First-principles data

Task: estimate the ωB97M-V//PBE0-D3(BJ) result for the gas-phase reaction SiMe3(acac) → SiMe2(acac) + Me (acac: acetylacetonato).
Answer: reaction enthalpy for bond cleavage at 298 K 184.3 kJ mol⁻¹, ΔG_r at 298 K and 1 bar 144 kJ mol⁻¹, ΔG_r at 500 K and 1 bar 114 kJ mol⁻¹ and ΔG_r at 700 K and 1 bar 83 kJ mol⁻¹

Task: estimate the ωB97M(2)//PBE0-D3(BJ) result for the gas-phase reaction InMe2(NEtMe) → InMe2 + NEtMe (remark: not checked against measurements).
Answer: reaction enthalpy for bond cleavage at 298 K 270.7 kJ mol⁻¹

Q: What does r2SCAN-D4//PBE0-D3(BJ) give for the gas-phase reaction Nb(NtBu)I3 → Nb(NtBu)I2 + I (remark: not checked against measurements)?
A: The reaction enthalpy for bond cleavage at 298 K is 309.3 kJ mol⁻¹.

Task: estimate the ωB97M(2)//PBE0-D3(BJ) result for the gas-phase reaction Ta(NMe2)2 → Ta(NMe2) + NMe2 (remark: not checked against measurements).
Answer: reaction enthalpy for bond cleavage at 298 K 413.3 kJ mol⁻¹

Task: estimate the ωB97M-V//PBE0-D3(BJ) in PySCF result for the gas-phase reaction AuCl(PMe3) → AuCl + PMe3 (remark: this method missed its lab check).
Answer: reaction enthalpy for bond cleavage at 298 K 275.8 kJ mol⁻¹

Q: What does ωB97M(2)//PBE0-D3(BJ) give for the gas-phase reaction Ti(NCO)4 → Ti(NCO)3 + NCO (remark: not checked against measurements)?
A: The reaction enthalpy for bond cleavage at 298 K is 404.6 kJ mol⁻¹.

Task: estimate the ωB97M(2)//PBE0-D3(BJ) result for the gas-phase reaction CoCl2(C2H4) → CoCl2 + C2H4 (remark: this method missed its lab check).
Answer: reaction enthalpy for bond cleavage at 298 K 51.8 kJ mol⁻¹

Task: estimate the PBE0-D3(BJ) result for the gas-phase reaction BiMe2(tBu) → BiMe2 + tBu (remark: not checked against measurements).
Answer: reaction enthalpy for bond cleavage at 298 K 171.0 kJ mol⁻¹ and ΔS_rxn at 298 K and 1 bar 193 J/(mol K)

Task: estimate the ωB97M(2)//PBE0-D3(BJ) result for the gas-phase reaction SeMe(NEt2) → SeMe + NEt2 (remark: not checked against measurements).
Answer: reaction enthalpy for bond cleavage at 298 K 206.5 kJ mol⁻¹

Task: estimate the CCSD(T)//PBE0-D3(BJ) result for the gas-phase reaction Ti(C5Me5)(OH)3 → Ti(C5Me5)(OH)2 + OH (remark: not checked against measurements).
Answer: reaction enthalpy for bond cleavage at 298 K 418.3 kJ mol⁻¹

Task: estimate the CCSD(T)//PBE0-D3(BJ) result for the gas-phase reaction S(OiPr)2 → S(OiPr) + OiPr (remark: not checked against measurements).
Answer: reaction enthalpy for bond cleavage at 298 K 275.0 kJ mol⁻¹

Task: estimate the PBE0-D3(BJ) result for the gas-phase reaction Pb(OiPr)4 → Pb(OiPr)3 + OiPr (remark: not checked against measurements).
Answer: reaction enthalpy for bond cleavage at 298 K 176.8 kJ mol⁻¹ and ΔS_rxn at 298 K and 1 bar 208 J/(mol K)

Task: estimate the CCSD(T)//PBE0-D3(BJ) result for the gas-phase reaction Si(NMe2)(OMe)3 → Si(OMe)3 + NMe2 (remark: not checked against measurements).
Answer: reaction enthalpy for bond cleavage at 298 K 433.5 kJ mol⁻¹

Task: estimate the ωB97M(2)//PBE0-D3(BJ) result for the gas-phase reaction Ru(vtms)(CO)4 → Ru(vtms)(CO)3 + CO (vtms: vinyltrimethylsilane) (remark: this method missed its lab check).
Answer: reaction enthalpy for bond cleavage at 298 K 123.1 kJ mol⁻¹

Task: estimate the PBE0-D3(BJ) result for the gas-phase reaction Ba(dmap)2 → Ba(dmap) + dmap (dmap: 1-dimethylamino-2-propoxo) (remark: not checked against measurements).
Answer: reaction enthalpy for bond cleavage at 298 K 406.1 kJ mol⁻¹ and ΔS_rxn at 298 K and 1 bar 217 J/(mol K)

Task: estimate the CCSD(T)//PBE0-D3(BJ) result for the gas-phase reaction Ti(tBu)(OMe)3 → Ti(OMe)3 + tBu.
Answer: reaction enthalpy for bond cleavage at 298 K 220.0 kJ mol⁻¹

Task: estimate the CCSD(T)//PBE0-D3(BJ) result for the gas-phase reaction Ni(dmap)2 → Ni(dmap) + dmap (dmap: 1-dimethylamino-2-propoxo) (remark: not checked against measurements; a ground state's spin is unsure; the program warned about an electronic state).
Answer: reaction enthalpy for bond cleavage at 298 K 487.8 kJ mol⁻¹

Q: What does ωB97M-V//PBE0-D3(BJ) give for the gas-phase reaction Al(NH2)(NMe2)2 → Al(NH2)(NMe2) + NMe2 (remark: not checked against measurements)?
A: The reaction enthalpy for bond cleavage at 298 K is 393.8 kJ mol⁻¹, the ΔG_r at 298 K and 1 bar is 335 kJ mol⁻¹, the ΔG_r at 500 K and 1 bar is 295 kJ mol⁻¹ and the ΔG_r at 700 K and 1 bar is 256 kJ mol⁻¹.

Task: estimate the CCSD(T)//PBE0-D3(BJ) result for the gas-phase reaction ZrCpCl3 → ZrCpCl2 + Cl (remark: not checked against measurements).
Answer: reaction enthalpy for bond cleavage at 298 K 453.9 kJ mol⁻¹

Task: estimate the r2SCAN-D4//PBE0-D3(BJ) result for the gas-phase reaction Zr(OiPr)4 → Zr(OiPr)3 + OiPr (remark: not checked against measurements).
Answer: reaction enthalpy for bond cleavage at 298 K 455.3 kJ mol⁻¹

Q: What does ωB97M(2)//PBE0-D3(BJ) give for the gas-phase reaction GaMe2(vinyl) → GaMe2 + vinyl (remark: not checked against measurements)?
A: The reaction enthalpy for bond cleavage at 298 K is 360.3 kJ mol⁻¹.

Q: What does r2SCAN-D4//PBE0-D3(BJ) give for the gas-phase reaction In(OEt) → In + OEt (remark: not checked against measurements; spin-orbit coupling is treated only roughly)?
A: The reaction enthalpy for bond cleavage at 298 K is 319.4 kJ mol⁻¹.

Q: What does PBE0-D3(BJ) give for the gas-phase reaction SiH2(NHtBu)2 → SiH2(NHtBu) + NHtBu (remark: not checked against measurements)?
A: The reaction enthalpy for bond cleavage at 298 K is 397.9 kJ mol⁻¹ and the ΔS_rxn at 298 K and 1 bar is 209 J/(mol K).

Q: What does r2SCAN-D4//PBE0-D3(BJ) give for the gas-phase reaction Ga(NEtMe) → Ga + NEtMe (remark: not checked against measurements)?
A: The reaction enthalpy for bond cleavage at 298 K is 290.1 kJ mol⁻¹.

Q: What does r2SCAN-D4//PBE0-D3(BJ) give for the gas-phase reaction YBr → Y + Br (remark: not checked against measurements)?
A: The reaction enthalpy for bond cleavage at 298 K is 442.3 kJ mol⁻¹.

Task: estimate the ωB97M-V//PBE0-D3(BJ) result for the gas-phase reaction NH2I → NHI + H (remark: not checked against measurements).
Answer: reaction enthalpy for bond cleavage at 298 K 400.3 kJ mol⁻¹, ΔG_r at 298 K and 1 bar 366 kJ mol⁻¹, ΔG_r at 500 K and 1 bar 342 kJ mol⁻¹ and ΔG_r at 700 K and 1 bar 317 kJ mol⁻¹

Q: What does ωB97M(2)//PBE0-D3(BJ) give for the gas-phase reaction MoCpEt(CO)3 → MoCpEt(CO)2 + CO (remark: this method missed its lab check)?
A: The reaction enthalpy for bond cleavage at 298 K is 93.4 kJ mol⁻¹.

Q: What does PBE0-D3(BJ) give for the gas-phase reaction Mn(MeCp)(CO)3 → Mn(CO)3 + MeCp (remark: not checked against measurements; a ground state's spin is unsure)?
A: The reaction enthalpy for bond cleavage at 298 K is 430.4 kJ mol⁻¹ and the ΔS_rxn at 298 K and 1 bar is 244 J/(mol K).

Q: What does r2SCAN-D4//PBE0-D3(BJ) give for the gas-phase reaction PMe2(NiPr2) → PMe2 + NiPr2 (remark: not checked against measurements)?
A: The reaction enthalpy for bond cleavage at 298 K is 251.6 kJ mol⁻¹.

Q: What does CCSD(T)//PBE0-D3(BJ) give for the gas-phase reaction BiMe2(SH) → BiMe2 + SH (remark: not checked against measurements)?
A: The reaction enthalpy for bond cleavage at 298 K is 243.4 kJ mol⁻¹.

Q: What does r2SCAN-D4//PBE0-D3(BJ) give for the gas-phase reaction Ta(nBu)Cl4 → TaCl4 + nBu?
A: The reaction enthalpy for bond cleavage at 298 K is 204.8 kJ mol⁻¹.

Task: estimate the PBE0-D3(BJ) result for the gas-phase reaction Co(dmap)3 → Co(dmap)2 + dmap (dmap: 1-dimethylamino-2-propoxo) (remark: not checked against measurements; a ground state's spin is unsure).
Answer: reaction enthalpy for bond cleavage at 298 K 149.5 kJ mol⁻¹ and ΔS_rxn at 298 K and 1 bar 214 J/(mol K)